{"compound": "adsorbate-free Ir(111)", "system": "band of the antisymmetric Co-C stretch of CH bonded to two C and Co (2 modes per cell) at the reacting site after the step CoCp(CO)2 → Co(C5H5)(CO)* + CO*, lateral cell size 1.0 nm²", "method": "DFT-PBEsol", "remark": "the product may have lower forms", "mean length of the stretching bonds [Å]": 2.064}
{"compound": "NbN", "space_group": "#187", "system": "chlorine trapped by the nitrogen vacancy, Cl adjacent to 6 Nb and 8 N, including the cost of creating the vacancy, HCl as Cl source with H₂ as by-product, elemental reservoir for the removed N", "method": "RPBE on rescaled r2SCAN geometries", "remark": "not checked against measurements", "solution energy (without zero-point energy) [eV]": 5.17, "solution energy (with zero-point energy from r2SCAN) [eV]": 5.20}
{"compound": "zinc-blende SiC", "system": "Cᵢ defect, 3C polytype, charge state 0, point group D2d", "method": "PBEsol at r2SCAN's lattice", "remark": "the ground state's spin is unsure", "bond length C-C (at the defect) [Å]": 1.370}
{"compound": "Zn(C₂H₅)₂ adsorbed on I-precovered Mo(110) with 5.3 I atoms per nm²", "system": "simulation cell of 1.12 nm² in the surface plane", "method": "rev-vdW-DF2", "shortest bond from adsorbate Zn to surface Mo [Å]": 2.68, "shortest bond from adsorbate C to surface Mo [Å]": 2.69, "longest Zn-C bond length within the adsorbate [Å]": 2.07, "longest C-C bond length within the adsorbate [Å]": 1.54}
{"compound": "Y/P co-substituted Hf₀.₅Zr₀.₅O₂ (monoclinic, P21/c) with cation fractions of 6.25% and 6.25%, respectively", "system": "0 GPa, Hf₁₄Zr₁₄Y₂P₂O₆₄ quasirandom supercell, single configuration", "method": "r2SCAN+rVV10", "remark": "not checked against measurements", "mean optical permittivity": 4.52}
{"compound": "Si", "space_group": "#227", "system": "Ni at an Si lattice site, negative Frank partial (vacancy type),, Burgers vector 1/3⟨111⟩, line along ⟨110⟩, fault plane (111), core structure: 5/7 ring, with every atom fourfold, one defect per 15.4 Å of line", "method": "DFT (r2SCAN)", "remark": "this method missed its lab check", "binding energy to the dislocation (positive if they attract, Fermi level 0.15 eV above the valence band) [eV]": 1.92, "binding energy to the dislocation (positive if they attract, Fermi level 0.54 eV above the valence band) [eV]": 1.85}
{"compound": "bare bixbyite In2O3(111)", "system": "surface O atom (bonded to In, and to Ta of the adsorbate; 1.0 Å above the adsorbate-free surface's top heavy atom) beside reacted TaCl5 (split into Cl4Ta (on In and O) and Cl (on In)), coverage 0.56 per nm²", "method": "r2SCAN ΔSCF on r2SCAN+rVV10 geometries", "remark": "its lab check passed, but had no case like this; other products may be lower", "core-level O 1s binding energy (from the vacuum level of the adsorbate-free surface, calibrated to one measured line) [eV]": 535.64, "core-level O 1s binding-energy shift (relative to the substrate's own line) [eV]": 0.70, "initial-state part of the O 1s shift (relative to the substrate's own line) [eV]": 0.44, "final-state (screening) part of the O 1s shift (relative to the substrate's own line) [eV]": 0.26}
{"compound": "Ni(CH2CHCH2)Cp adsorbed on Al-terminated Ni2Al3(10-11)", "method": "detailed balance with unit sticking on rev-vdW-DF2", "remark": "this method missed its lab check on binding energies", "log10 of the desorption rate constant in s⁻¹ (200 °C)": 5.3, "log10 of the desorption rate constant in s⁻¹ (300 °C)": 7.4, "log10 of the desorption rate constant in s⁻¹ (400 °C)": 8.8}
{"compound": "the product complex of the gas-phase abstraction WOF4 + SiCl3 → WOF3 + SiCl3F", "system": "doublet", "method": "ωB97X-D3(BJ)", "entropy at 298 K and 1 bar relative to the separated reactants [J/(mol K)]": -142.7, "total Hirshfeld charge on the first reactant's atoms [e]": -0.31, "net spin population on the first reactant's atoms": 1.00}
{"compound": "one Ta adatom on strained Ti(0001) (εxx = εyy = +3%)", "method": "DFT-PBEsol", "remark": "functionals disagree on its spin", "energy change on exchange with a surface atom [eV]": -1.047}
{"compound": "amorphous In-Ga-Zn oxide (In:Ga:Zn = 1:3:2)", "system": "Ga atom (bonded to 4 O; 3.17 Å from the defect) at interstitial H (charge +1; as a hydroxyl; nearest metals Ga at 2.4 Å, In at 2.6 Å, Ga at 2.7 Å, Zn at 2.9 Å and Ga at 3.2 Å)", "method": "HSE06 on r2SCAN geometries", "remark": "such values missed their lab check; a learned potential made the glass; the sign means little, as η is near 1", "quadrupole coupling C_Q of ⁷¹Ga [MHz]": -15.4}
{"compound": "amorphous multicomponent oxide with In, Ga and Zn cations in a mole ratio of 5:1:6", "system": "Zn atom (bonded to 4 O; 3.82 Å from the defect) at an O vacancy (charge +2; the missing O was bonded to 2 In and 2 Zn; nearest metals Zn at 2.1 Å, In at 2.2 Å, In at 2.6 Å, Zn at 2.8 Å and Zn at 3.1 Å)", "method": "HSE06 on r2SCAN geometries", "remark": "such values missed their lab check; a learned potential made the glass", "quadrupole coupling C_Q of ⁶⁷Zn [MHz]": -11.2}
{"compound": "F dopant at the O site of amorphous Ga-Zn-O with cation ratio Ga:Zn = 5:1", "system": "at an O position whose bonds measured 1.81 and 1.92 Å to Ga and 2.02 Å to Zn before the defect was introduced", "method": "HISS", "remark": "a learned potential made the glass; not checked against measurements; one site in one model; the ion has left its site, so it's more like an interstitial near a neutral vacancy", "transition level below conduction band (+1/-1) [eV]": -0.21}
{"compound": "Zn substituting for Al at the (211) twin boundary in θ-CuAl₂", "system": "1 solute atom per 0.74 nm²", "method": "DFT (r2SCAN)", "remark": "not checked against measurements", "Rice-Wang change in the work of separation per solute atom (negative if embrittling) (solute at its most stable site on either fracture surface) [eV]": -0.19, "change in the work of separation per area (solute at its most stable site on either fracture surface) [J/m²]": -0.04, "free-surface segregation energy from a substitutional site in bulk CuAl2 (negative if bound) (solute at its most stable site on either fracture surface) [eV]": -0.43}
{"compound": "amorphous In-Zn-O with In:Zn = 1:2", "system": "Zn atom (bonded to 5 O; 3.78 Å from the defect) at an O vacancy holding one H (charge +1; as H on metal; the missing O was bonded to 2 In and 2 Zn; nearest metals Zn at 2.0 Å, In at 2.1 Å, Zn at 2.1 Å, In at 2.5 Å and Zn at 2.9 Å)", "method": "HSE06 on r2SCAN geometries", "remark": "such values missed their lab check; a learned potential made the glass", "quadrupole coupling C_Q of ⁶⁷Zn [MHz]": 18.3}
{"compound": "α-cristobalite SiO₂(101) with 4.9 × 10¹⁴ F atoms per cm²", "system": "ligand transfer F* + SnCl4 → Cl* + SnFCl3, which hands Cl to a top Si atom (originally bonded to 3 O and 1 F), lateral cell area of 1.63 nm²", "method": "RPBE//r2SCAN+rVV10", "remark": "not checked against measurements", "adsorption energy before reaction (negative if bound) [eV]": 0.24, "reaction energy (from the separated reactants to the separated products) [eV]": 0.82, "reaction energy (from the separated reactants to the adsorbed products, before desorption) [eV]": 1.11, "desorption energy of the gaseous product [eV]": -0.28}
{"compound": "RuSi", "space_group": "#221", "system": "(100) equi-biaxial tensile straining with free Poisson relaxation perpendicular to the plane", "method": "DFT-PBEsol", "mean in-plane true stress (at 0.8% biaxial strain) [GPa]": 4.62, "mean in-plane true stress (at 2% biaxial strain) [GPa]": 11.1, "mean in-plane true stress (at 4% biaxial strain) [GPa]": 20.5, "mean in-plane true stress (at 6% biaxial strain) [GPa]": 28.2}
{"compound": "TiSi₂", "space_group": "#70", "system": "unsupported Ø 2.03 nm nanowire with [100] axial orientation, made, crystal axes a, b, c in increasing length, each repeating unit containing 111 atoms as Ti₃₇Si₇₄", "method": "RPBE on rescaled r2SCAN geometries", "remark": "this method missed its lab check on elements' work functions", "work function [eV]": 4.03}
{"compound": "wurtzite AlN", "space_group": "P63mc", "system": "Si on Al's site next to a vacancy of Al, net spin 3 μB at charge +1 and 2 μB at charge 0", "method": "DD-r2SCAN", "remark": "the spin is unsure; such values missed their lab check", "vertical emission energy if radiative (electron capture at charge +1) [eV]": 4.06, "vertical photoionization energy (electron release from charge 0) [eV]": 5.49, "vertical emission energy if radiative (hole capture at charge 0) [eV]": 1.16, "vertical photoionization energy (hole release from charge +1) [eV]": 2.58}
{"compound": "a single Mg adatom on W(100)", "method": "r2SCAN+rVV10", "remark": "the slab's magnetism may be an artefact", "distance to the nearest W atom (at its lowest site) [Å]": 2.87, "height above the clean surface's outermost atom (at its lowest site) [Å]": 1.84, "Bader charge (at its lowest site) [e]": 1.14, "magnitude of its Hirshfeld spin moment (at its lowest site) [μB]": 0.00}
{"compound": "reaction 50/3 CuAl2(s) + [Cu(Me-amd)]2(g) → 8/3 Al4C3(s) + 56/3 CuAl(s) + 4 AlN(s) + 9 H2(g)", "system": "Me-amd: N,N'-dimethylacetamidinate", "method": "rev-vdW-DF2", "remark": "this method missed its lab check, putting depositions too far uphill", "reaction free energy with each gas at 1 bar (200 °C) [eV]": -20.02, "reaction free energy with each gas at 1 bar (300 °C) [eV]": -20.63, "reaction free energy with each gas at 1 bar (400 °C) [eV]": -21.26}
{"compound": "vapor-phase protolysis AlH(CH₃)₂ + CH₃CH(CH₃)OH -> AlH(CH₃CH(CH₃)O)(CH₃) + CH₄", "method": "PW6B95-D3(BJ)//ωB97X-D3(BJ)", "reaction enthalpy at 298 K [kJ/mol]": -148.2}
{"compound": "zinc-blende GaAs", "space_group": "F-43m", "system": "Sn on Ga's site next to a vacancy of Ga, charge 0, spin 1, about Cs symmetry, nucleus: As with 4 Ga at 2.45 to 2.47 Å, 7.87 Å from the atom with the most spin, mean of 2 alike", "method": "r2SCAN on HSE06 geometries", "remark": "probably depends on the cell's size", "quadrupole coupling eQVzz/h of ⁷⁵As [MHz]": 14.5, "net spin on the atom (in its Voronoi cell) [electrons]": 0.042}
{"compound": "a Si dangling bond (backed by three C) with N in place of the Si near the interface of Al2O3 on 4H-SiC(0001)", "system": "0.9 Å into the 4H-SiC from interface 1, the Si face, (0001), of 4H-SiC against Al2O3", "method": "hybrid DFT (HSE06)", "remark": "one site in one model; this method missed its lab check", "isotropic N-14 hyperfine coupling of the atom with the most spin (charge state +1) [MHz]": 49.9}
{"compound": "the reaction TiCpCl3* → TiCpCl2* + Cl* on Al-terminated γ-TiAl(110) precovered with 5.8 C2H5 per nm²", "system": "1.37 nm² cell", "method": "optB88-vdW//rev-vdW-DF2", "remark": "the same calculation in rev-vdW-DF2 missed its lab check on clean surfaces' barriers; the surface itself rearranges; the layer rearranges into a higher form than its reference, and a lower one may exist; may include a further rebuilding of the surface; a lower path, on which other bonds change too, may exist; it binds differently on the clean surface; the clean surface's value is doubtful", "energy of the transition state less that on the clean surface, both relative to the gas [eV]": 1.85}
{"compound": "monoclinic HfO2", "space_group": "P21/c", "system": "Ca on Hf's site next to S on O's site, charge +1, spin 1/2, on the O site with 3 Hf at a mean 2.08 Å, about C1 symmetry, nucleus: O with 3 Hf at 2.04 to 2.13 Å, 2.62 Å from the atom with the most spin", "method": "DD-PBE0 on HSE06 geometries", "remark": "this charge is never the stable one", "isotropic ¹⁷O hyperfine coupling a [MHz]": -11.0, "axial ¹⁷O hyperfine coupling b (A∥ = a + 2b) [MHz]": -5.78, "quadrupole coupling eQVzz/h of ¹⁷O [MHz]": 0.87, "net spin on the atom (in its Voronoi cell) [electrons]": 0.037}
{"compound": "zircon-type HfSiO₄", "system": "migration of the Mn interstitial, path: the lowest for long-range travel along one line, charge +3", "method": "DFT-PBEsol", "remark": "the supercell may bias an open shell's anisotropy; not checked against measurements", "slope of the migration barrier with tensile biaxial strain in the (001) plane [meV/%]": -40, "slope of the migration barrier with tensile strain under uniaxial stress along [100] [meV/%]": -19}
{"compound": "the aqueous cleavage of the Si-O bond of Si(CH3)(OH)2-OSiH3 (a cluster model of a low-k organosilicate) by H3PO4", "system": "2 further explicit waters, etchant at 1 mol/L, associative path", "method": "LC-ωPBE-D3(BJ)/SMD//B3LYP-D4", "remark": "this method missed its lab check", "Gibbs energy of the reactant complex relative to the separated reactants (25 °C) [kJ/mol]": 12.6, "Gibbs energy of the first transition state relative to the separated reactants (Si-O forms, 25 °C) [kJ/mol]": 63.9, "Gibbs energy of the intermediate relative to the separated reactants (adduct, 25 °C) [kJ/mol]": 54.8, "Gibbs energy of the second transition state relative to the separated reactants (Si-O breaks and 3 H transfers, 25 °C) [kJ/mol]": 74.2, "Gibbs energy of the product complex relative to the separated reactants (25 °C) [kJ/mol]": 19.5}
{"compound": "surface reaction SiH₂Cl₂_ad → SiH₂Cl_ad + Cl_ad on Si-terminated NiSi₂(111) in the presence of 15.6 coadsorbed Ni per nm²", "system": "simulation cell of 1.15 nm² in the surface plane", "method": "optB88-vdW//rev-vdW-DF2", "remark": "the same calculation in rev-vdW-DF2 missed its lab check on clean surfaces' barriers; an adsorbed state may be short-lived; it may split as it lands", "activation barrier from the adsorbed reactant [eV]": 0.30}
{"compound": "interstitial F in amorphous In-Ga-Zn-O with an In:Ga:Zn atomic ratio of 2:2:1", "system": "site where it relaxes to a fluoride ion in the -1 charge state, d(F–Zn) = 2.00 Å, d(F–In) = 2.23, 2.30 Å, EF = EC, μ_F = ½E(F₂)", "method": "DFT (r2SCAN)", "remark": "a learned potential made the glass; not checked against measurements; one site in one model", "formation energy (charge -1) [eV]": -3.82}
{"compound": "gaseous Mn(EtCp)(OH)", "system": "name: (ethylcyclopentadienyl)(hydroxo)manganese", "method": "G0W0@ωB97X-D3(BJ)//ωB97X-D3(BJ)", "remark": "not checked against measurements", "binding energy of occupied level 1 (counted from the highest, with levels of like energy grouped) [eV]": 7.9, "binding energy of occupied level 2 (counted from the highest, with levels of like energy grouped) [eV]": 7.9, "binding energy of occupied level 3 (counted from the highest, with levels of like energy grouped) [eV]": 8.6, "binding energy of occupied level 4 (counted from the highest, with levels of like energy grouped) [eV]": 8.9, "binding energy of occupied level 5 (counted from the highest, with levels of like energy grouped) [eV]": 9.7, "binding energy of occupied level 6 (counted from the highest, with levels of like energy grouped) [eV]": 10.2}
{"compound": "bare Si0.5Ge0.5(100), with buckled dimers (p(2×2))", "system": "one impact of a neutral 15 eV Ar atom, incident along the normal, aimed at a point 0.1 Å from the highest atom, which is Ge, on a line that passes 0.09 Å from Ge at the top and 1.84 Å from Ge 1.7 Å below the top, slab at 0 K, at the moment of the greatest force on the projectile", "method": "RPBE on r2SCAN geometries", "remark": "not checked against measurements; one trajectory, not a mean", "potential energy (relative to the slab at rest and the projectile far away) [eV]": 9.81}